Calculated properties

| Formula | Space group | Theory | Fe–neighbour distance averaged over the 12 closest atoms [Å] | Co–neighbour distance averaged over the 12 closest atoms [Å] |
|---|---|---|---|---|
| Ni₃Pt₆CoFe₂ | No. 12 | r²SCAN | 2.672 | 2.673 |